Simulation summary

- Ca-La-Ag-Au compound CaLa2Ag3Au3 (P-62m, #189): vdW-DF2 density of states within about 0.4 eV of the Fermi level 0.668 states/eV per atom
- Co-Pd-Ni compound Co2Pd3Ni2 (R3m, #160): rev-vdW-DF2 density of states within about 0.4 eV of the Fermi level 1.292 states/eV per atom, spin polarisation near the Fermi level -60.68 %, largest spin moment on one atom 1.895 μB
- Nb2MoAlC2 (P3m1), neutral Mo vacancy (3-fold site), 48-atom cell: DFT (PBEsol) density of states within about 0.4 eV of the Fermi level 0.407 states/eV per atom
- Sn2Si5C2Ge5 (P1, #1): GFN1-xTB (tight binding) density of states within about 0.4 eV of the Fermi level 0.136 states/eV per atom
- Hf-Pd-In compound HfPd2In (P4/mmm, #123), Ag_In, +1.6% biaxial strain in the (001) plane (indexed on the ordered cell), 10% Ag doping: DFT (PBEsol) density of states within about 0.4 eV of the Fermi level 0.521 states/eV per atom
- HfAuAl (P-6m2), neutral Au-on-Hf antisite, 36-atom cell: TM density of states within about 0.4 eV of the Fermi level 0.502 states/eV per atom
- SnSi6C4Ge3 (P1, #1): GFN1-xTB (tight binding) density of states within about 0.4 eV of the Fermi level 0.095 states/eV per atom
- Mg-Sc-Ir-Cu compound MgSc4Ir2Cu (R-3m, #166), Ir_Sc^× (next to 1 Cu, 4 Ir, 3 Mg and 6 Sc), 32-atom supercell: HSE06 hybrid DFT density of states within about 0.4 eV of the Fermi level 0.491 states/eV per atom
- Fe-Co-Al compound FeCoAl (P3m1, #156): mBEEF density of states within about 0.4 eV of the Fermi level 0.659 states/eV per atom, spin polarisation near the Fermi level -35.34 %, largest spin moment on one atom 2.727 μB
- Zr4BTe4 (C2/m, #12), P_Te (4-fold site), 1 of 12 replaced: DFT (PBEsol) density of states within about 0.4 eV of the Fermi level 0.393 states/eV per atom
- Ba4Ag8SnBiAs6 (I-42m, #121): DFT (PBEsol) (remark: doubtful) density of states within about 0.4 eV of the Fermi level 0.311 states/eV per atom
- Cu2Cr3SbS8 (R-3m), Ag substituting for Cu, 1 in 4: DFT-LDA density of states within about 0.4 eV of the Fermi level 0.419 states/eV per atom, spin polarisation near the Fermi level 58.32 %, net spin moment of the cell 15.18 μB, largest spin moment on one atom 2.559 μB